Calculated properties

We ran ωB97X-D3(BJ) on gaseous WCl5(thf) (name: pentachloro(tetrahydrofuran)tungsten) and found that its Hirshfeld charge of the tungsten atom is 0.49 e, its lowest Hirshfeld (stockholder) charge at any one chlorine centre is -0.18 e, its maximum Hirshfeld partial charge among the Cl atoms is -0.12 e, its Hirshfeld charge on the tetrahydrofuran ligand is 0.28 e, its Hirshfeld spin population on the W atom is 0.74 and its lowest Hirshfeld spin population on a single Cl atom is 0.01.